With DFT (PBEsol), we obtain for HgGa4As4Se [R3m] a formation energy of -0.29 eV per atom.